A Zn-on-In substitution (Zn$_\text{In}$) in orthorhombic PdNiIn$_{4}$ [Fmmm, no. 69] (1 in every 16 substituted) was studied in HSE06 hybrid DFT, where its electronic DOS in a window of about ±0.4 eV centered on the Fermi energy equals 0.342 states/eV per atom. Within rSCAN, rhombohedral SrAuAl$_{4}$Ge$_{2}$ [R-3m, no. 166] is found to have an electronic DOS in a window of about ±0.4 eV centered on the Fermi energy of 0.181 states/eV per atom. A neutral Sc-on-Ga antisite (Sc$_\text{Ga}$) in hexagonal ScZrCu$_{4}$Ga$_{2}$ [P-6m2, no. 187] (simulation box of 32 atoms) was studied in r2SCAN meta-GGA, where its electronic DOS in a window of about ±0.4 eV centered on the Fermi energy equals 0.440 states/eV per atom. Within DFT-LDA, cubic Cu$_{3}$SbSe$_{4}$ [P-43m, no. 215] is found to have an electronic DOS in a window of about ±0.4 eV centered on the Fermi energy of 0.457 states/eV per atom. Within HSE06 hybrid DFT, the neutral Y vacancy (V$_\text{Y}$) (5-fold site) in monoclinic Y$_{2}$FeC$_{2}$ [C2/m, no. 12] (simulation box of 30 atoms) (remark: doubtful: the run may have ended in a false, metastable or unconverged electronic or spin state) is found to have an electronic DOS in a window of about ±0.4 eV centered on the Fermi energy of 0.221 states/eV per atom, a degree of spin polarisation around E$_{F}$ of 8.91 %, a total spin moment m$_{s}$ of the cell of 10.89 Bohr magnetons and a maximum site-projected spin moment of 2.543 Bohr magnetons. monoclinic NiPdAl$_{2}$ [P2$_{1}$, no. 4] was studied in MS-B86bl, where its electronic DOS in a window of about ±0.4 eV centered on the Fermi energy equals 0.332 states/eV per atom. Within r2SCAN-L, tetragonal Sc$_{5}$Sn$_{2}$Sb [I4/mcm, no. 140] (remark: doubtful: the average over energy may be far from the value at the Fermi level itself, and can even change the other way) is found to have an electronic DOS in a window of about ±0.4 eV centered on the Fermi energy of 1.131 states/eV per atom. A15 chromium was studied in revTPSS, where its electronic DOS in a window of about ±0.4 eV centered on the Fermi energy equals 0.800 states/eV per atom. Within DFT (PBEsol), a neutral H interstitial (H$_\text{i}$) in tetragonal YSc$_{2}$Zn [P4mm, no. 99] (simulation box of 32 atoms) is found to have an electronic DOS in a window of about ±0.4 eV centered on the Fermi energy of 1.287 states/eV per atom. An As-on-Sn substitution (As$_\text{Sn}$) (next to 2 Ge and 2 Si) in triclinic SnGe$_{4}$Si [P1, no. 1] (1 in every 4 substituted) was studied in rev-vdW-DF2, where its electronic DOS in a window of about ±0.4 eV centered on the Fermi energy equals 0.159 states/eV per atom. Within DFT (PBEsol), a Sb-on-As substitution (Sb$_\text{As}$) (next to 3 Hf and 3 Y) in rhombohedral Y$_{5}$Hf$_{3}$As$_{8}$ [R-3m, no. 166] (1 in every 16 substituted) is found to have an electronic DOS in a window of about ±0.4 eV centered on the Fermi energy of 0.320 states/eV per atom. Within r2SCAN+rVV10, the neutral Hf vacancy (V$_\text{Hf}$) in trigonal HfPtSe$_{2}$Te$_{2}$ [P-3m1, no. 164] (simulation box of 24 atoms) is found to have an electronic DOS in a window of about ±0.4 eV centered on the Fermi energy of 0.373 states/eV per atom. tetragonal Cs$_{3}$NaLa$_{2}$Ru$_{2}$O$_{12}$ [P-4m2, no. 115] was studied in r2SCAN meta-GGA, where its electronic DOS in a window of about ±0.4 eV centered on the Fermi energy equals 0.539 states/eV per atom and its energy of mixing ΔE$_{mix}$ (reference states: Cs$_{2}$LaRuO$_{6}$ and Na$_{2}$LaRuO$_{6}$, both in space group Fm-3m) equals 1.750 meV atom⁻¹. Within r2SCAN meta-GGA, an Ag-on-Cu substitution (Ag$_\text{Cu}$) (site 1 of 3) in orthorhombic Au$_{3}$Cu$_{5}$ [Cmmm, no. 65] (1 in every 20 substituted) is found to have an electronic DOS in a window of about ±0.4 eV centered on the Fermi energy of 0.276 states/eV per atom. The neutral S vacancy (V$_\text{S}$) (next to 3 Pt) in monoclinic IrPt$_{2}$S$_{6}$ [C2/m, no. 12] (simulation box of 27 atoms) was studied in HSE06+D3(BJ), where its electronic DOS in a window of about ±0.4 eV centered on the Fermi energy equals 0.256 states/eV per atom. A Si-on-Ge substitution (Si$_\text{Ge}$) in orthorhombic Ta$_{2}$Ge [Pnma, no. 62] (1 in every 8 substituted) was studied in r2SCAN meta-GGA, where its electronic DOS in a window of about ±0.4 eV centered on the Fermi energy equals 0.345 states/eV per atom. Within DFT (PBEsol), a vanadium-on-Cr substitution in tetragonal Cr$_{4}$Ga [I4/m, no. 87] (dopant: V, 8.33%) (remark: doubtful: the average over energy may be far from the value at the Fermi level itself, and can even change the other way) is found to have an electronic DOS in a window of about ±0.4 eV centered on the Fermi energy of 0.734 states/eV per atom. triclinic MoCo$_{3}$Si$_{3}$Ge [P1, no. 1] was studied in rMS-RPBEl, where its electronic DOS in a window of about ±0.4 eV centered on the Fermi energy equals 0.725 states/eV per atom. Within HSE03, a Mn-on-Cr substitution (Mn$_\text{Cr}$) (9-fold site) in tetragonal Cr$_{2}$As [P4/nmm, no. 129] (1 in every 16 substituted) (remark: doubtful: the run may have ended in a false, metastable or unconverged electronic or spin state) is found to have an electronic DOS in a window of about ±0.4 eV centered on the Fermi energy of 0.344 states/eV per atom, a degree of spin polarisation around E$_{F}$ of 48.54 %, a total spin moment m$_{s}$ of the cell of 49.23 Bohr magnetons and a maximum site-projected spin moment of 4.285 Bohr magnetons. tetragonal LaPd$_{4}$In$_{2}$ [I4/mmm, no. 139] was studied in LDA (VWN), where its electronic DOS in a window of about ±0.4 eV centered on the Fermi energy equals 0.435 states/eV per atom. Within r2SCAN meta-GGA, an In-on-Sc substitution (In$_\text{Sc}$) (site 2 of 2) in monoclinic Sc$_{6}$SiSe$_{3}$S$_{2}$ [C2/m, no. 12] (1 in every 18 substituted) is found to have an electronic DOS in a window of about ±0.4 eV centered on the Fermi energy of 0.442 states/eV per atom. Within DFT-LDA, a neutral Ga vacancy (3-fold site) in Ba6Ga5N [R-3c] (24-atom cell) is found to have an electronic DOS in a window of about ±0.4 eV centered on the Fermi energy of 0.534 states/eV per atom. Within r2SCAN meta-GGA, tetragonal NbCo$_{2}$Pt [P4/mmm, no. 123] is found to have an electronic DOS in a window of about ±0.4 eV centered on the Fermi energy of 0.458 states/eV per atom, a degree of spin polarisation around E$_{F}$ of -16.77 % and a maximum site-projected spin moment of 0.806 Bohr magnetons. Within rev-vdW-DF2, a neutral Au vacancy in Hf2ZrIrAu2Al3 [Amm2] (36-atom cell) is found to have an electronic DOS in a window of about ±0.4 eV centered on the Fermi energy of 0.603 states/eV per atom. Within r2SCAN meta-GGA, the neutral O vacancy (V$_\text{O}$) in cubic ScCu$_{6}$O$_{8}$ [Fm-3m, no. 225] (simulation box of 30 atoms) is found to have an electronic DOS in a window of about ±0.4 eV centered on the Fermi energy of 0.444 states/eV per atom. Within MVS, an As-on-Si substitution (As$_\text{Si}$) in orthorhombic HfMnSi [Pnma, no. 62] (dopant: As, 25%) is found to have an electronic DOS in a window of about ±0.4 eV centered on the Fermi energy of 0.483 states/eV per atom, a degree of spin polarisation around E$_{F}$ of -48.61 %, a total spin moment m$_{s}$ of the cell of 10.84 Bohr magnetons and a maximum site-projected spin moment of 2.990 Bohr magnetons. An Au-on-Pd substitution (Au$_\text{Pd}$) in L21 ScPd$_{2}$In (1 in every 16 substituted) was studied in DFT (PBEsol), where its electronic DOS in a window of about ±0.4 eV centered on the Fermi energy equals 0.508 states/eV per atom. Within r2SCAN meta-GGA, a neutral Hf vacancy (14-fold site) in Hf6FeGe2 [P31m] (27-atom cell) is found to have an electronic DOS in a window of about ±0.4 eV centered on the Fermi energy of 0.820 states/eV per atom. Within r2SCAN+rVV10, a Mo-on-vanadium substitution (Mo$_\text{V}$) (next to 8 V) in cubic V$_{7}$Co [Im-3m, no. 229] (1 in every 28 substituted) is found to have an electronic DOS in a window of about ±0.4 eV centered on the Fermi energy of 1.172 states/eV per atom. Within DFT-LDA, orthorhombic Sc$_{3}$RuGa$_{2}$AlZn$_{2}$ [Amm2, no. 38] is found to have an electronic DOS in a window of about ±0.4 eV centered on the Fermi energy of 0.765 states/eV per atom. Within WC, Se_{Te} in Co2AuTe4 [I4_1/amd] (1 of 16 replaced) is found to have an electronic DOS in a window of about ±0.4 eV centered on the Fermi energy of 0.498 states/eV per atom. Within DFT (PBEsol), a neutral Ir-on-Rh antisite (Ir$_\text{Rh}$) in tetragonal La$_{2}$Ir$_{3}$RhSi$_{4}$ [P-4m2, no. 115] (simulation box of 40 atoms) is found to have an electronic DOS in a window of about ±0.4 eV centered on the Fermi energy of 0.420 states/eV per atom.